A pair made of an oxygen-site vacancy and zirconium-site scandium (VO–ScZr) in monoclinic ZrO$_{2}$ (charge +2, spin 1/2, on the O site with 3 Zr at a mean 2.09 Å, about C1 symmetry, nucleus: Zr with 6 O at 2.03 to 2.26 Å, 3.61 Å from the atom with the most spin) was studied in hybrid DFT (HSE06) (remark: the isotropic part is numerically unsure by about 3 MHz; the isotropic part lacks core polarization), where its a$_{iso}$(⁹¹Zr) equals 1.55 MHz. Within hybrid DFT (HSE06), a pair made of hafnium-site yttrium and oxygen-site fluorine (YHf–FO) in ordered Hf$_{0.5}$Zr$_{0.5}$O$_{2}$ in Pc (polar orthorhombic phase, Hf and Zr in alternate (001) planes, charge +1, spin 1/2, on the O site with 2 Hf and 1 Zr at a mean 2.11 Å, about C1 symmetry, nucleus: Zr with 7 O at 2.09 to 2.26 Å, 2.12 Å from the atom with the most spin) (remark: a lower, rearranged state exists; the isotropic part is numerically unsure by about 3 MHz; the isotropic part lacks core polarization) is found to have an a$_{iso}$(⁹¹Zr) of 11.0 MHz.